First-principles data

compound	symmetry	system	method	remark	result
hexagonal HfMoN2	#187	neutral molybdenum self-interstitial, 32 atoms per supercell	PBEsol	-	density of electronic states g(E) within roughly 0.4 eV on either side of the Fermi level 0.458 states/eV per atom
rhombohedral Ir4Ni	#166	(10-11) slab, film thickness 4.6 Å	r²SCAN	-	surface energy per unit area 2.9 J/m2
trigonal RbKCd2As2	#164	(11-20) slab, film thickness 11.3 Å	HISS	doubtful: it includes the strain energy of another functional's geometry	surface energy per unit area 0.5 J/m2
cubic NaBi2	#227	lead substitutional on bismuth, on 1 of 16 sublattice sites	r²SCAN	-	a 9.335 angstrom; average nearest-neighbor distance at the 6-coordinate dopant site 3.281 angstrom; lattice volume change on a per-atom basis 0.068 %
BaIrPtGa2	P4/nmm	(100) surface, 8.7 Å film	r2SCAN+SOC	-	workfunction 3.5 eV
tetragonal Nb5Mo4Al	#123	(110) slab, film thickness 9.1 Å	HSE06	doubtful: it includes the strain energy of another functional's geometry	surface energy per unit area 2.7 J/m2
tetragonal Pb2OF2	#137	(100) slab, film thickness 12.3 Å	LDA	doubtful: it includes the strain energy of another functional's geometry	surface energy per unit area 0.4 J/m2
orthorhombic HfCrP	#62	(001) slab, film thickness 3.7 Å	PBEsol	-	surface energy per unit area 2.5 J/m2
Y3NiGa3Sn2	P31m	neutral Ga-on-Sn antisite, 27-atom cell	r2SCAN+SOC	-	density of electronic states g(E) within roughly 0.4 eV on either side of the Fermi level 0.432 states/eV per atom
monoclinic Cu11Ga3	#6	cadmium substitutional on gallium (site 1 of 2), on 1 of 6 sublattice sites	PBEsol	-	substitutional energy 0.8 eV
tetragonal ZrIn2Ga	#139	-	HSE06	-	density of electronic states g(E) within roughly 0.4 eV on either side of the Fermi level 0.252 states/eV per atom
rhombohedral Hf2Ta2WC5	#166	neutral tungsten vacancy defect, 40 atoms per supercell	r2SCAN+SOC	-	density of electronic states g(E) within roughly 0.4 eV on either side of the Fermi level 0.247 states/eV per atom
Rb3K2AgSb2	R-3m	(10-10) surface, 8.7 Å film	r²SCAN	-	workfunction 2.3 eV
Hf4SnSe9Te	Cm	-	HSE06+D3	-	calculated minimum direct band gap 1.016 eV
trigonal Zr4V2C3N3	#156	cobalt substitutional on vanadium (next to 6 N), on 1 of 6 sublattice sites	PBEsol	-	substitutional energy 2.5 eV
NbMo2Se4Te2	-	isolated sheet	r²SCAN	doubtful: the cell's symmetry or starting geometry may have kept it from a lower structure	a 3.358 angstrom; unit cell dimension b 17.96 angstrom; geometric thickness (center to center of the outermost atoms) 3.850 angstrom